Simulation summary

formula & space group & case & method & remark & result \\
\hline
bond cleavage in BH$_{3}$* to yield BH$_{2}$* and H* on Mo(110) with an acetylacetonate adlayer of 2.3 ligands nm⁻² & - & 1.75 nm² cell, acac: acetylacetonate & harmonic transition-state theory on RPBE//rev-vdW-DF2 & the layer has a lower arrangement that the search missed; the barrier may be too high, as the path starts above the reactants' lowest state; any barrier to entering the layer is left out & log10(reaction probability per collision from the gas) at 300 °C, site blocking by the layer ignored 0.0 \\
α-cristobalite SiO$_{2}$(101) with a single-silanol density of 4.9 nm⁻² & - & reaction Y-O-H* + AlMe3 → Y-O-AlMe2* + CH4 (next cycle's ligand exchange; following O-H* + YCp3 → O-Y(C5H5)2* + CpH and then O-Y(C5H5)2* + H2O → O-Y(C5H5)(OH)* + CpH and then O-Y(C5H5)(OH)* + H2O → O-Y(OH)2* + CpH; the grafted Y is bonded to three O and one OH of the surface), 1.63 nm² supercell & r2SCAN+rVV10 & a surface group had already gained or lost an atom, unlike in the equation; the starting fragment isn't quite the equation's & E$_{HOMO}$ (slab, vs. vacuum, before reaction) -6.86 eV; vacuum-referenced LUMO level of the slab prior to the reaction -1.23 eV; μ$_{z}$(TS) − μ$_{z}$(initial surface) per cell with z pointing out of the surface 0.13 e Å \\
wurtzite AlN & P63mc & Ge on Al's site next to a vacancy of Al, charge -1, spin 1/2, about Cs symmetry & DD-PBE0 on HSE06 geometries & - & sum of Al atomic spin populations 0.00 electrons; sum of Ge atomic spin populations 0.00 electrons; sum of N atomic spin populations 1.00 electrons \\
β-silicon nitride & - & boron on the silicon site (BSi), charge q = 0, spin moment 1 μ$_{B}$, n$_{def}$ = 1×10²⁰ cm⁻³, orientationally averaged & PBEsol (partly with r2SCAN force constants) + T-matrix and Boltzmann transport & the same calculation in r2SCAN missed its lab check; leaves out scattering by the defect's spin or reorientation; this method makes the pure crystal's conductivity far too high; sensitive to a small gap between the defect's levels & lattice contribution to the thermal conductivity at 200 K 188 W/m·K; lattice contribution to the thermal conductivity at 400 K 87.5 W/m·K; lattice contribution to the thermal conductivity at 600 K 56.6 W/m·K \\
Cl* on Si-terminated NiSi$_{2}$(111) with CH$_{2}$CHCH$_{2}$* preadsorbed at a coverage of 5.2 nm⁻² & - & surface cell area 1.15 nm² & rev-vdW-DF2 & the surface itself rearranges; the layer has a lower arrangement that the search missed; the search may have missed a lower arrangement of the layer & net Bader charge of the adsorbate -0.74 e; adsorbate-induced work function change 0.15 eV; highest harmonic vibrational frequency of the adsorbate 275 cm⁻¹ \\
monoclinic HfO2 & P21/c & Lu on Hf's site next to Ti on Hf's site, charge 0, spin 1/2, about C1 symmetry, nucleus: O with 3 Hf at 2.04 to 2.18 Å, 2.74 Å from the atom with the most spin & HSE & - & ¹⁷O Fermi contact term -8.42 MHz; ¹⁷O anisotropic hfi parameter (A∥ − a)/2 -7.55 MHz; ¹⁷O quadrupole coupling constant -1.37 MHz; EFG asymmetry parameter η 0.88; Voronoi spin population of the atom 0.042 electrons; N$_{s}$↑ − N$_{s}$↓ in the atom's PAW sphere 0.001 electrons \\
SiO2 on the polar faces of 4H-SiC (model 3) & - & Si atom (bonded to 2 O at 1.66 Å, 1 C at 1.89 Å and 1 Si at 2.50 Å; 1.4 Å from the defect's centre; 1.2 Å into the amorphous SiO2 from the interface at the C face (000-1) of 4H-SiC) at an O vacancy (charge 0; 1.7 Å into the amorphous SiO2 from the interface at the C face (000-1) of 4H-SiC) in a stack & PBEsol ΔSCF on HSE06 geometries & atoms' shifts narrowly missed their lab check; one small model of the interface; the frozen core made Si's shifts 12% too large in test molecules & XPS binding-energy shift of Si 2p from the same atom's defect-free value -0.59 eV; Si 2p initial-state shift referenced to the same atom without the defect -0.05 eV; final-state relaxation contribution to the Si 2p BE shift vs. the same atom with no defect -0.54 eV \\
O_i point defect near the interface of a-Al$_{2}$O$_{3}$ on a-InGaZnO$_{4}$ & - & 4.1 Å into the amorphous InGaZnO4 from interface 2, bonded to 1 Ga + 1 O + 1 Zn at charge 0, bonded to 1 Al + 2 In + 1 Zn at charge -2 & TASK & one site in one model; includes a wider rearrangement of the stack; not converged with the cell's size; its depth differs with its charge; the same calculation in HSE06 missed its lab check & E$_{t}$ − E$_{v}$ (0/-2), a-InGaZnO$_{4}$ 0.41 eV \\
NiSi(010) (clean surface, Pnma indexing, b = shortest axis) & - & surface Si atom (bonded to 4 Ni, and to F of the adsorbate; 0.1 Å below the adsorbate-free surface's top heavy atom) beside intact adsorbed TaF5, θ = 0.89 nm⁻² & r2SCAN+rVV10 & the thin slab distorts; the surface is metastable, as it has a lower form; partly dissociated, with a bond stretched by over 18%; at best metastable, as a reacted form is lower & min. Si-Ni bond distance 2.29 Å; d$_{max}$(Si–Ni) 2.58 Å; distance from surface Si to the bonded F atom of the adsorbate 1.71 Å \\
a-InGaZnO (In:Ga:Zn = 2:1:2) & - & In atom (bonded to 6 O at 2.06 to 2.56 Å), defect-free, melt-quenched sample 7 & r²SCAN & such values missed their lab check, which had only other elements; a learned potential made the glass & ¹¹⁵In NMR quadrupolar coupling parameter C_Q 232 MHz; EFG asymmetry parameter η 0.66 \\
anatase titanium dioxide & - & chromium on the titanium site (CrTi), spin state with total moment 1 μB for defect charge +1 and 2 μB for defect charge 0 & HSE & - & ΔQ in the one-dimensional configuration coordinate diagram (+1/0) 2.75 amu^½ Å; maximum atomic displacement between charge states +1 and 0 0.25 Å \\
monoclinic ZrO2 & P21/c & C on O's site next to Mg on Zr's site, charge -1, spin 1/2, on the O site with 3 Zr at a mean 2.09 Å, about C1 symmetry, nucleus: Zr with 6 O at 2.10 to 2.29 Å and 1 C at 2.38 Å, 2.38 Å from the atom with the most spin & DD-PBE0 on HSE06 geometries & this charge is never the stable one & C$_{Q}$(⁹¹Zr) -47.2 MHz; Voronoi spin population of the atom 0.088 electrons \\
gaseous HfF3(NH2) & - & name: amidotrifluorohafnium & binary-encounter-Bethe (BEB) theory on G0W0 levels//ωB97X-D3(BJ) & not checked against measurements & Maxwell-averaged electron ionisation rate coefficient ⟨σv⟩ at T$_{e}$ = 2 eV 9e-17 m³/s; Maxwell-averaged electron ionisation rate coefficient ⟨σv⟩ at T$_{e}$ = 3 eV 9.5e-16 m³/s; Maxwell-averaged electron ionisation rate coefficient ⟨σv⟩ at T$_{e}$ = 5 eV 8e-15 m³/s; Maxwell-averaged electron ionisation rate coefficient ⟨σv⟩ at T$_{e}$ = 10 eV 5.1e-14 m³/s \\
In$_{2}$O$_{3}$ with an amorphous structure & - & O atom (neighbours In at 2.13 Å (which has 5 O), In at 2.16 Å (5 O), In at 2.18 Å (6 O), In at 2.28 Å (5 O); 2.53 Å from the defect) at an O vacancy holding one H (charge +1; as H on metal; the missing O was bonded to 4 In; nearest metals In at 2.0 Å, In at 2.1 Å, In at 2.2 Å, In at 2.9 Å and In at 3.5 Å) & r2SCAN ΔSCF & not checked against measurements; a learned potential made the glass; without the cell's charged background, about 0.2 eV higher per unit of positive charge & O 1s core-level binding energy shift relative to the O average in the defect-free film 0.31 eV \\
Si nitride Si-N scission by H$_{3}$PO$_{4}$ (SiF$_{3}$-NHSiH$_{3}$ cluster, aqueous phase) & - & 3 additional explicit H₂O, etchant at 1 mol L⁻¹, associative reaction path & ωB97M-V/SMD//B3LYP-D4 & this method missed its lab check & electronic energy change from the separated reactants to the first intermediate (adduct) -51.6 kJ/mol \\
Si(110), with one H on each top Si atom & - & etch step Br2(g) → Br (held as an anion, near the surface but with no covalent bond to it) + Br (on a further Si and its neighbour Si), with the surface's Si-Si parted (the first reaction of Br2 near the Si-Si chain bond of (*Si)(*SiH)2SiBr), 1.25 nm² cell & r2SCAN+rVV10 & its k-points omit Γ, so the gap may be too wide & HOMO level of the slab before the etch step (E$_{vac}$ = 0) -5.47 eV; E$_{LUMO}$ − E$_{vac}$ of the slab before reaction -3.39 eV \\